Computed values

PBE0-D3(BJ)//ωB97X-D3(BJ) gives the gas-phase dissociative ionization e⁻ + NiCl2(NCMe) → NiCl(NCMe)⁺ + Cl + 2 e⁻ (NCMe: acetonitrile) (remark: not checked against measurements) a thermochemical onset at 0 K of 10.62 eV. CCSD(T)//ωB97X-D3(BJ) gives the ionizing collision of an electron with a free TiHF3 molecule producing TiF3 + H⁺ + 2e (remark: not checked against measurements) a thermochemical onset at 0 K of 16.01 eV.